A Si atom (bonded to 3 Si at 2.35 to 2.52 Å; 2.1 Å from the defect's centre; 8.6 Å into the Si from the interface) at a Si vacancy (charge 0; 7.6 Å into the Si from the interface) in a stack of SiO₂/Si(001) under 1.5% biaxial tension was studied in r2SCAN ΔSCF on HSE06 geometries (remark: atoms' shifts narrowly missed their lab check; one small model of the interface; the frozen core made Si's shifts 12% too large in test molecules), where its core-level Si 2p binding-energy shift (relative to the mean line inside the Si without the defect) equals 0.13 eV.
A Si atom (bonded to 4 C at 1.88 to 1.91 Å; 4.2 Å from the defect's centre; 5.3 Å into the 4H-SiC from the interface) at interstitial H (charge +1; 1.9 Å into the 4H-SiC from the interface) in a stack of nitrided 4H-SiC(11-20)/SiO₂ stack was studied in HSE06 ΔSCF (remark: atoms' shifts narrowly missed their lab check; one small model of the interface; the frozen core made Si's shifts 12% too large in test molecules), where its core-level Si 2p binding-energy shift (relative to the mean line inside the 4H-SiC without the defect) equals 0.45 eV.